* trigonal Sc-Au-Ga compound ScAuGa in P31m, substitutional Ni on the Au site (next to 6 Ga and 3 Sc), 1 in 9: DFT (LDA) average DOS within approximately ±0.4 eV of the Fermi level 0.376 states/eV per atom
* monoclinic ordered In₂S₀.₅SeTe₁.₅ in Cm, substitutional Sb on the Te site (site 1 of 3), 1 in 9: HSE06+D3(BJ) average DOS within approximately ±0.4 eV of the Fermi level 0.209 states/eV per atom
* monoclinic Zr₆C₅O in C2/m, neutral Zr monovacancy (site 1 of 2), 36-atom cell: DFT-PBEsol average DOS within approximately ±0.4 eV of the Fermi level 0.227 states/eV per atom
* tetragonal Ba-Ir-Sn compound BaIr₂Sn₂ in I4/mmm, neutral Sn monovacancy, 25-atom cell: DFT-r2SCAN average DOS within approximately ±0.4 eV of the Fermi level 0.493 states/eV per atom
* hexagonal Nb₆TaC₂N₅ in P-6m2, substitutional Pb on the Nb site (site 1 of 3), 16.7% Pb: DFT (LDA) average DOS within approximately ±0.4 eV of the Fermi level 0.391 states/eV per atom
* cubic Sc-Pd-Pb compound ScPd₂Pb in Fm-3m: DFT-HSE06 average DOS within approximately ±0.4 eV of the Fermi level 0.365 states/eV per atom
* 1T-NbSe₂: r2SCAN+rVV10 average DOS within approximately ±0.4 eV of the Fermi level 0.525 states/eV per atom
* tetragonal potassium lanthanum iron oxide KLaFe₂O₆ in P4/mmm: DFT-HSE06 average DOS within approximately ±0.4 eV of the Fermi level 0.084 states/eV per atom, spin polarization ratio near the Fermi energy 99.65 %, largest atomic spin magnetic moment 3.611 μ_B
* Co3Si2 in P-3m1, Sb substituting for Si, 1 in 12: DFT-r2SCAN average DOS within approximately ±0.4 eV of the Fermi level 0.380 states/eV per atom
* cubic Mo-Cr compound Mo₃Cr in Pm-3n, neutral Mo monovacancy, 32-atom cell: DFT-r2SCAN average DOS within approximately ±0.4 eV of the Fermi level 0.752 states/eV per atom
* triclinic Rh-Li-Sn compound Rh₄LiSn₇ in P1, middle pair: DFT-PBEsol average DOS within approximately ±0.4 eV of the Fermi level 0.445 states/eV per atom
* tetragonal Al₄GaInCdLa in P4mm: DFT-PBEsol average DOS within approximately ±0.4 eV of the Fermi level 0.374 states/eV per atom
* trigonal Co-Au-Sn compound CoAuSn₂ in P-3m1: DFT-PBEsol average DOS within approximately ±0.4 eV of the Fermi level 0.589 states/eV per atom, shear modulus (VRH average) 48.00 GPa, Young's modulus E in the Hill approximation 127.2 GPa, elastic stiffness constant C11 169.0 GPa, elastic stiffness constant C12 98.85 GPa, elastic stiffness constant C13 82.49 GPa
* tetragonal Mg-Pd-Ga compound MgPd₅Ga in P4/mmm: DFT-r2SCAN average DOS within approximately ±0.4 eV of the Fermi level 0.608 states/eV per atom
* orthorhombic hafnium cobalt silicide Hf₃Co₄Si₄ in Immm, neutral Hf monovacancy (6-fold site), 33-atom cell: optPBE-vdW average DOS within approximately ±0.4 eV of the Fermi level 0.691 states/eV per atom
* tetragonal YLaSbO₂ in I4mm, neutral antisite La on the Y sublattice, 25-atom cell: DFT-PBEsol average DOS within approximately ±0.4 eV of the Fermi level 0.165 states/eV per atom
* monoclinic Ti-Ta-Ru-Cu compound Ti₄TaRu₃Cu₂ in Cm, neutral antisite Ti on the Ru sublattice (next to 3 Ta and 5 Ti), 30-atom cell: HISS average DOS within approximately ±0.4 eV of the Fermi level 0.550 states/eV per atom
* monoclinic V-W-Rh compound VWRh₄ in P2/m: DFT-HSE06 average DOS within approximately ±0.4 eV of the Fermi level 0.636 states/eV per atom
* cubic Rh-Pt compound Rh₃Pt in Pm-3m, substitutional Ag on the Rh site, 1 in 24: DFT-r2SCAN average DOS within approximately ±0.4 eV of the Fermi level 1.454 states/eV per atom
* Ni2In-type CoMnGe, substitutional Ni on the Co site, 1 in 12: DFT-HSE06 average DOS within approximately ±0.4 eV of the Fermi level 0.263 states/eV per atom, spin polarization ratio near the Fermi energy -16.93 %, cell spin magnetic moment 55.05 μ_B, largest atomic spin magnetic moment 3.939 μ_B
* cubic Ti-Rh-Al compound Ti₆Rh₇Al₁₆ in Fm-3m, substitutional Hf on the Ti site, 1 in 6: DFT-PBEsol average DOS within approximately ±0.4 eV of the Fermi level 0.550 states/eV per atom
* monoclinic Sc-Cu-Al compound Sc₃Cu₂Al₇ in C2/m, substitutional Si on the Al site (6-fold site), 1 in 21: DFT (LDA) average DOS within approximately ±0.4 eV of the Fermi level 0.397 states/eV per atom
* orthorhombic copper aluminum titanium sulfide CuAlTiS₄ in Imma, neutral antisite Ti on the Al sublattice, 28-atom cell: DFT-r2SCAN average DOS within approximately ±0.4 eV of the Fermi level 0.315 states/eV per atom
* tetragonal Sr-Pd-Bi compound SrPd₄Bi₂ in I4/mcm: DFT (LDA) average DOS within approximately ±0.4 eV of the Fermi level 0.513 states/eV per atom
* tetragonal Hf-Pt-Ag compound HfPt₆Ag in P4/mmm: rMS-RPBEl average DOS within approximately ±0.4 eV of the Fermi level 0.770 states/eV per atom
* CsCl-type InPd, substitutional Nb on the In site, 1 in 16: DFT-HSE06 average DOS within approximately ±0.4 eV of the Fermi level 0.368 states/eV per atom
* orthorhombic Sr-Au-Ag-Al compound Sr₂AuAg₃Al₄ in C222, substitutional Si on the Al site (site 2 of 3), 1 in 12: DFT-HSE06 average DOS within approximately ±0.4 eV of the Fermi level 0.375 states/eV per atom
* CaZnIn5 in P4/mmm, Na substituting for Ca, 1 in 4: DFT-HSE06 average DOS within approximately ±0.4 eV of the Fermi level 0.388 states/eV per atom
* monoclinic tantalum selenide Ta₇Se₁₂ in C2/m, substitutional P on the Se site (site 2 of 4), 1 in 24: r2SCAN+SOC average DOS within approximately ±0.4 eV of the Fermi level 0.461 states/eV per atom
* WCrMn4 in F-43m, neutral Cr-on-W antisite, 24-atom cell: TM average DOS within approximately ±0.4 eV of the Fermi level 1.395 states/eV per atom
* trigonal Mg-Cu-In compound MgCu₈In₃ in P3m1, substitutional Ge on the In site (next to 12 Cu, 3 In and 1 Mg), 1 in 9: HISS average DOS within approximately ±0.4 eV of the Fermi level 0.166 states/eV per atom
* Ca4MgAu in F-43m, Al substituting for Mg, 1 in 4: DFT-HSE06 average DOS within approximately ±0.4 eV of the Fermi level 0.679 states/eV per atom